Relaxed structures from a DFT study of the reaction NH3* → NH2* + H* on Mo(321) precovered with 7.2 Cl per nm²

They can include metastable forms and reference structures, such as a clean host or a free molecule. Learned potentials proposed many of the starting structures, and made any amorphous part.

A slab (Cl8Mo66), relaxed in rev-vdW-DF2 with the first 30 atoms held:
74
Lattice="9.9571 0 0 -1.9914 11.1768 0 0 0 25" pbc="T T F"
Mo 0 0 6
Mo 7.966 1.863 6
Mo 5.974 3.726 6
Mo 3.983 5.588 6
Mo 1.991 7.451 6
Mo 0 9.314 6
Mo 2.987 0.532 6.841
Mo 0.996 2.395 6.841
Mo 8.961 4.258 6.841
Mo 6.97 6.121 6.841
Mo 4.978 7.983 6.841
Mo 2.987 9.846 6.841
Mo 5.974 1.065 7.683
Mo 3.983 2.927 7.683
Mo 1.991 4.79 7.683
Mo 0 6.653 7.683
Mo 7.966 8.516 7.683
Mo 5.974 10.379 7.683
Mo 8.961 1.597 8.525
Mo 6.97 3.46 8.525
Mo 4.978 5.322 8.525
Mo 2.987 7.185 8.525
Mo 0.996 9.048 8.525
Mo -0.996 10.911 8.525
Mo 3.983 0.266 9.366
Mo 1.991 2.129 9.366
Mo 0 3.992 9.366
Mo 7.966 5.854 9.366
Mo 5.974 7.717 9.366
Mo 3.983 9.58 9.366
Mo 6.981 0.807 10.232
Mo 5.003 2.661 10.207
Mo 3.001 4.538 10.232
Mo 1.018 6.388 10.21
Mo -0.979 8.263 10.212
Mo 6.994 10.122 10.204
Mo 0.047 1.309 11.063
Mo 8.003 3.171 11.079
Mo 6.012 5.025 11.066
Mo 4.016 6.902 11.074
Mo 2.038 8.756 11.062
Mo 0.04 10.634 11.072
Mo 6.987 7.456 11.796
Mo 4.995 0.018 11.87
Mo 3.002 1.864 11.896
Mo 1.01 3.748 11.872
Mo -0.986 5.582 11.899
Mo 4.996 9.302 11.905
Mo 7.972 0.451 12.717
Mo 3.998 4.177 12.707
Mo -0.008 7.909 12.704
Mo 5.963 2.306 12.831
Mo 1.964 6.056 12.827
Mo 7.973 9.781 12.781
Mo 0.997 1.214 13.511
Mo 8.968 2.9 13.471
Mo 6.961 4.943 13.495
Mo 4.986 6.621 13.489
Mo 2.969 8.668 13.504
Mo 1.01 10.342 13.469
Mo 4.002 1.575 14.345
Mo 7.929 7.189 14.309
Mo 6.031 8.921 14.25
Mo 1.903 3.422 14.358
Mo -0.021 5.302 14.37
Mo 3.936 10.85 14.406
Cl 7.06 3.095 15.118
Cl 3.061 6.828 15.135
Cl -0.904 10.542 15.125
Cl 3.739 3.388 15.994
Cl 5.523 10.122 16.238
Cl -0.74 6.884 16.272
Cl 4.635 0.334 16.379
Cl 0.595 3.959 16.36
